Relaxed structures from a DFT study of MoCl adsorbed on Mo(110) precovered with 7.1 N per nm²

They can include metastable forms and reference structures, such as a clean host or a free molecule. Learned potentials proposed many of the starting structures, and made any amorphous part.

A slab (ClMo65N8), relaxed in rev-vdW-DF2 with the first 32 atoms held:
74
Lattice="10.9074 0 0 -3.6358 10.2836 0 0 0 25" pbc="T T F"
Mo 0 0 6
Mo 2.727 0 6
Mo 5.454 0 6
Mo 8.181 0 6
Mo -0.909 2.571 6
Mo 1.818 2.571 6
Mo 4.545 2.571 6
Mo 7.272 2.571 6
Mo -1.818 5.142 6
Mo 0.909 5.142 6
Mo 3.636 5.142 6
Mo 6.363 5.142 6
Mo -2.727 7.713 6
Mo 0 7.713 6
Mo 2.727 7.713 6
Mo 5.454 7.713 6
Mo 0.909 1.285 8.226
Mo 3.636 1.285 8.226
Mo 6.363 1.285 8.226
Mo 9.089 1.285 8.226
Mo 0 3.856 8.226
Mo 2.727 3.856 8.226
Mo 5.454 3.856 8.226
Mo 8.181 3.856 8.226
Mo -0.909 6.427 8.226
Mo 1.818 6.427 8.226
Mo 4.545 6.427 8.226
Mo 7.272 6.427 8.226
Mo -1.818 8.998 8.226
Mo 0.909 8.998 8.226
Mo 3.636 8.998 8.226
Mo 6.363 8.998 8.226
Mo 5.472 0.034 10.392
Mo 0.927 5.135 10.444
Mo 6.341 5.148 10.431
Mo 9.076 5.109 10.393
Mo 0.009 7.702 10.429
Mo 2.728 7.755 10.417
Mo 7.221 10.248 10.412
Mo 4.555 10.265 10.425
Mo -0.89 2.554 10.496
Mo 1.797 2.593 10.483
Mo 4.504 2.568 10.473
Mo 7.285 2.575 10.483
Mo 3.647 5.195 10.468
Mo -2.687 7.708 10.497
Mo 5.469 7.699 10.504
Mo -0.919 10.267 10.544
Mo 0.932 0.922 12.54
Mo 6.358 1.268 12.56
Mo -0.757 5.917 12.602
Mo 1.783 6.709 12.636
Mo 3.645 9.056 12.609
Mo 0.949 9.222 12.578
Mo 8.202 3.872 12.657
Mo 2.656 4.197 12.659
Mo 7.278 6.33 12.69
Mo 4.475 6.495 12.733
N -0.893 10.206 12.693
Mo 9.05 1.229 12.799
Mo 5.47 3.933 12.761
Mo 6.461 8.987 12.778
Mo 3.632 1.717 12.859
Mo -1.677 8.393 12.951
Mo 0.041 3.335 13.105
N 1.857 2.466 13.536
N 0.953 5.068 13.508
N 0.107 7.638 13.491
N 5.212 2.238 13.832
N 4.984 9.869 13.777
N 7.658 7.967 13.927
N 9.327 2.819 13.963
Mo 6.107 5.376 14.508
Cl 4.214 6.735 15.231
